Within DFT (PBEsol), the band of the O-H stretch of hydrogen-bonded OH bonded to Si (the lower in wavenumber of 2 such; one mode per cell) at the reacting site before the step O-H* + Hf(NEtMe)4 → O-Hf(NEtMe)3* + HNEtMe on OH-terminated amorphous SiO2 (4.1 OH nm⁻²) (1.5 nm² surface cell) (remark: not checked against measurements; one small patch, and a learned potential made the glass) is found to have a per-cell infrared absorption intensity for light polarized normal to the surface of 0.1 km/mol. The band of the bend of OH bonded to two Hf (the higher in wavenumber of 2 such; 2 modes per cell) at the reacting site before the step O-H* + WF6 → O-WF5* + HF on hydroxyl-terminated monoclinic HfO2(-111) with 2.3 terminal and 2.3 bridged OH per nm² (1.3 nm² surface cell) was studied in DFT (PBEsol) (remark: not checked against measurements), where its per-cell infrared absorption intensity for light polarized normal to the surface equals 0.7 km/mol. The band of the antisymmetric Si-H stretch of SiH3 bonded to Ge (4 modes per cell) at the reacting site after the step Si2H6(g) → SiH3* + SiH3* (at the two atoms of one dimer (bare Ge and bare Ge)) on Si(001)-(2×1) surface terminated with hydrogen except at the reaction site (2.4 nm² surface cell) was studied in DFT (PBEsol) (remark: not checked against measurements; the product may have lower forms), where its per-cell infrared absorption intensity for light polarized normal to the surface equals 11 km/mol. The band of the bend of OH bonded to three Zn (the higher in wavenumber of 2 such; 4 modes per cell) on hydroxylated wurtzite ZnO(10-10) surface with 3.0 terminal OH, 3.0 bridging OH and 3.0 adsorbed H2O per nm² (1.3 nm² surface cell) was studied in DFT (PBEsol) (remark: not checked against measurements), where its per-cell infrared absorption intensity for light polarized normal to the surface equals 0.5 km/mol. The band of the rock of NH3 bonded to Ga (mixed with the wag of NH2 bonded to Ga; the higher in wavenumber of 2 such; 3 modes per cell) on GaN(0001), with NH2 on three in four of the top Ga atoms and NH3 on the rest (1.0 nm² cell) was studied in rev-vdW-DF2 (remark: not checked against measurements; the slab has an unscreened polarization field), where its per-cell infrared absorption intensity for light polarized normal to the surface equals 3.0 km/mol. The band of the O-H stretch of OH bonded to two Al (the lower in wavenumber of 2 such; one mode per cell) at the reacting site before the step O-H* + SiMe3Cl → O-SiMe3* + HCl on hydroxyl-terminated α-Al2O3(0001) (15.3 μ-OH/nm²) (1.4 nm² surface cell) was studied in r2SCAN+rVV10 (remark: not checked against measurements), where its per-cell infrared absorption intensity for light polarized normal to the surface equals 7.1 km/mol. The band of the Ge-H stretch of GeH bonded to three Ge (2 modes per cell) at the reacting site after the step SiH3CH3(g) → SiH2CH3* + H* (at two bonded surface atoms (bare Ge and bare Ge)) on otherwise H-covered Ge(110) (1.4 nm² cell) was studied in r2SCAN+rVV10 (remark: not checked against measurements; this method's intensities are noisy on Si and Ge, and weak ones by twofold or more; the product may have lower forms), where its per-cell infrared absorption intensity for light polarized normal to the surface equals 29 km/mol. Within r2SCAN+rVV10, the band of the rock of NH2 bonded to Si (the higher in wavenumber of 2 such; 5 modes per cell) at the reacting site after the step N-MoF5* + N2H4 → N-MoF4(NHNH2)* + HF (earlier: MoF6 binds at N-H and loses F as HF; one surface proton had also moved) on β-Si3N4(0001) (NH2: 6.0 nm⁻², NH: 6.0 nm⁻²) (1.5 nm² surface cell) (remark: not checked against measurements; the product may have lower forms; less sure, as it couples to atoms that were held) is found to have a per-cell infrared absorption intensity for light polarized normal to the surface of 13 km/mol. Within DFT (PBEsol), the band of the bend of CH bonded to two C and Ru (mixed with the bend of NH bonded to C and Ru; the 3rd highest in wavenumber of 7 such; one mode per cell) at the reacting site after the step aniline → NHPh* + H* (aniline dissociates at a bond to H) on bare ruthenium (0001) substrate (1.0 nm² surface cell) (remark: not checked against measurements; the product may have lower forms) is found to have a per-cell infrared absorption intensity for light polarized normal to the surface of 0.4 km/mol.